| Compound | Case | Theory | Remark | Emission width at 300 K (hole capture at charge +1) [eV] |
|---|---|---|---|---|
| brannerite-type zinc metavanadate | Vac_O, site 4i at 0.31 0 0.43 | r2SCAN with HSE06 band edges | further charges may be stable | 0.52 |